Calculated properties

crystal, space group, system, theory, result, experiment
tetragonal Fr₂K₂OCl₂, "I4/mmm, tetragonal", -, hybrid DFT (HSE06), calculated band gap 2.22 eV, -
tetragonal AgPN₂, "I4̄2d, tetragonal", -, hybrid DFT (HSE06), calculated band gap 3.38 eV, -
orthorhombic AgAuO₂, "Cmcm, orthorhombic", -, SevenNet-0 (machine-learned potential), volume 16.4 Å³ per atom, -
monoclinic Hf₂ZrTi₃N₆, "C2/m, monoclinic", -1.6% [100] uniaxial strain, rev-vdW-DF2, density of states within about 0.4 eV of the Fermi level 0.394 states/eV per atom, -
Ti2GaN, R3m, -, DFT (PBEsol), volume 12.7 Å³ per atom, -
monoclinic ZnBiS₂Cl, "C2/m, monoclinic", -, hybrid DFT (HSE06), calculated band gap 3.00 eV, -
orthorhombic KHg₂AlS₄, "I222, orthorhombic", under an applied pressure of 0.5 GPa, DFT (PBEsol), volume 24.7 Å³ per atom, -
orthorhombic RuGa₂, "Fddd, orthorhombic", under an applied pressure of 9 GPa, hybrid DFT (HSE06), calculated band gap 0.65 eV, RuGa2 (Fddd) at ambient pressure: band gap 0.42 eV
orthorhombic Zn₅S₂Se₃, "Imm2, orthorhombic", +2.4% [010] uniaxial strain, DFT (r2SCAN), static dielectric constant 9.3, -
trigonal MgLaZn₂Ge₂, "P3̄m1, trigonal", -, TM, density of states within about 0.2 eV of the Fermi level 0.323 states/eV per atom, -
PbSnSTe, P2/m, -, DFT (PBEsol), volume 28.2 Å³ per atom, -
cubic NaAu₃TiTe₄, "P4̄3m, cubic", -, SevenNet-l3i5 (machine-learned potential), lowest optical phonon at the zone centre (negative if imaginary) -54.19 cm⁻¹, -
cubic PdIn, "Pm3̄m, cubic", +0.75% [111] uniaxial strain, DFT (r2SCAN), lattice constant a 3.269 Å; density 10.51 g/cm³; mean distance to the nearest neighbour 2.825 Å; shortest distance from In to its first shell of neighbours 2.825 Å; longest distance from In to its first shell of neighbours 2.850 Å; mean transverse strain -0.255 %, "unstrained PdIn (CsCl type, Pm-3m): a = 3.22 Å"
chalcopyrite MgSnP₂, -, +3.6% [110] uniaxial strain, DFT (r2SCAN), lowest optical phonon at the zone centre (negative if imaginary) 92.37 cm⁻¹; mean electronic relative permittivity 8.183; long-wavelength refractive index (mean over directions) 2.861, -
monoclinic AcLaTl₂S₄, "P2/m, monoclinic", -, MACE-MPA-0 (machine-learned potential), volume 30.9 Å³ per atom, -
tetragonal LiZnPSe₄, "I4̄, tetragonal", -, DFT (PBEsol), formation energy -0.48 eV per atom, -